First-principles data

We ran ωB97M-V/SMD//B3LYP-D4 on the fifth intermediate in the aqueous cleavage of the B-N bond of B(NH2)2-NHB(NH2)2 (a cluster model of boron nitride) by acid hydrolysis with H3O⁺ (3 further explicit waters, etchant at 1 mol/L, associative path; at this point: adduct) and found that its Wiberg bond order (WBO) of the boron–nitrogen bond to the leaving group is 0.63, its intrinsic atomic orbital (IAO) charge on the B center is 0.81 e, its intrinsic atomic orbital (IAO) charge of the departing nitrogen is -0.71 e and its Wiberg bond order (WBO) of the new boron–oxygen bond is 0.92.